PBE+D3(BJ) predicts that Bi4 Cl3 I1 S4 (space group Pm) has an electron band mass of 0.42 m_e.